Compound & Symmetry & Case & Method & Remark & Result \\
\hline
ordered BaAgAs$_{0.5}$P$_{0.5}$ & P$\bar{6}$m2, no. 187 & - & HSE & - & volume 27 Å³/atom \\
Ba2SrZnS4 & Cmmm & - & PET-OMat-S (machine-learned potential) & without LO-TO splitting & highest zone-center phonon frequency 268 cm-1 \\
Na$_{3}$InP$_{2}$O$_{8}$ & C2/m, no. 12 & - & GGA-PBEsol & - & lowest optical phonon at the zone centre (negative if imaginary) 54.39 cm⁻¹; mean electronic relative permittivity 2.821; long-wavelength refractive index (mean over directions) 1.680 \\
weberite-type La$_{3}$TaO$_{7}$ & - & -1% uniaxial strain along [010] & r²SCAN & - & lowest optical phonon at the zone centre (negative if imaginary) 18.96 cm⁻¹; mean electronic relative permittivity 4.490; long-wavelength refractive index (mean over directions) 2.119 \\